DFT results

Task: estimate the HISS result for D024 Pd₃Ti.
Answer: DOS within ~0.4 eV of EF 0.244 states/eV per atom

Task: estimate the PBEsol result for Cᵢ⁰ in InRu₃Zr₂ [P4/mmm, No. 123] (cell size N_atoms = 24).
Answer: DOS within ~0.4 eV of EF 0.404 states/eV per atom